DFT results

1. CuGa₄AlTe₈ (P4̄2m), +3% [001] uniaxial strain: r2SCAN volume 30.9 Å³ per atom
2. CuNiO2 (Pmmm), +1% uniaxial strain along [010]: r2SCAN volume 10.2 Å³ per atom
3. AgNiI4 (C2): PET-OMat-S (machine-learned potential) (remark: doubtful) volume 39.6 Å³ per atom
4. ordered Hf₀.₂₅Zr₀.₂₅Ti₀.₅NbGe (Amm2), pressure: 4 GPa: r2SCAN volume 17.3 Å³ per atom